- InP (space group P4_2/mnm, No. 136): r2SCAN+rVV10 shifted to the HSE06 gap refractive index perpendicular to the c axis at 589 nm 3.32, RI at 589 nm (along c) 3.28 [experimental value: InP (F-43m): refractive index 3.45 (at the band-gap energy), refractive index 3.549 (at 619.9 nm, spectroscopic ellipsometry)]
- LaPtZnAl2 (space group P4/nmm, No. 129): DFT-r2SCAN shortest Pt–Al bond length 2.49 Å, shortest Zn–Al bond length 2.62 Å, shortest La–Al bond length 3.29 Å
- Pr3NbO7 (space group Cmcm, No. 63): DFT-r2SCAN V/N 15 A^3/atom
- BaPtGeO6 (space group P312, No. 149): DFT-r2SCAN bulk elastic modulus 101 GPa
- AgCd2GaS4 (space group I-42m, No. 121): DFT-r2SCAN electron occupation of the 4p subshell per gallium atom 1.7, electron occupation of the 3p subshell per sulfur atom 5.0, mean energy of the filled sulfur 3p states measured from the valence band edge -2.59 eV
- Ba2CaS3 (space group P-3m1, No. 164): r2SCAN+rVV10 electron density-of-states effective mass 1.1 m₀, effective density of states in the conduction band at room temperature 2.8e+19 per cm³, gap to the next-higher conduction band 1.51 eV, mh* 1.0 m₀, valence-band density-of-states effective mass 1.0 m₀, NV (300 K) 2.6e+19 per cm³
- Ba2PdAl3 (space group P6_3/mmc, No. 194): DFT-r2SCAN plasma energy ħω_p 3.57 eV, r.m.s. Fermi speed 4.74 ×10⁵ m/s, ρλ 19.8 ×10⁻¹⁶ Ω m², minimum plasma frequency 3.51 eV, max. plasma freq. 3.70 eV, ρ × λ (best axis) 17.9 ×10⁻¹⁶ Ω m²
- C8H13BaCoNO10 (space group P-1, No. 2): r2SCAN+U+rVV10 magnetic moment at the Co site 2.57 μ_B
- LiPuHfS4 (space group Imma, No. 74): DFT-r2SCAN electron occupation of the 6d subshell per plutonium atom 2.0, electron occupation of the 5f subshell per plutonium atom 5.3, mean energy of the filled plutonium 5f states measured from the valence band edge -0.95 eV, electron occupation of the 5d subshell per hafnium atom 2.5, electron occupation of the 3p subshell per sulfur atom 4.7, mean energy of the filled sulfur 3p states measured from the valence band edge -3.52 eV
- KCuHfSe2S (space group Cmcm, No. 63): DFT-r2SCAN electron density-of-states effective mass 1.5 m₀, effective density of states in the conduction band at room temperature 4.6e+19 per cm³, gap to the next-higher conduction band 0.01 eV, mh* 0.57 m₀, valence-band density-of-states effective mass 0.97 m₀, NV (300 K) 2.4e+19 per cm³
- Hf2TaVGe2 (space group Immm): DFT-r2SCAN interband ε2 averaged over 800–2500 nm 31
- Ba4PaPu3O12 (space group C2/m): DFT-r2SCAN V/N 17 A^3/atom
- Gd2(SO4)3 (space group R-3c, No. 167): DFT-r2SCAN V/N 18 A^3/atom
- YPt4Al3 (space group R-3m): DFT-r2SCAN width of the energy range where the principal components of Re ε differ in sign 0.00 eV, interband ε2 averaged over 800–2500 nm 38
- Ni15O16 (space group R-3m, No. 166): r2SCAN+U Ni 3d projected DOS at the Fermi level (states/eV per Ni atom) 0.11, O 2p projected DOS at the Fermi level (states/eV per O atom) 0.22
- benjaminite (Ag3Bi7S12): DFT-HSE06 theoretical minimum direct band gap 1.18 eV, theoretical Eg^SOC 0.64 eV, theoretical Eg^dir (with SOC) 0.64 eV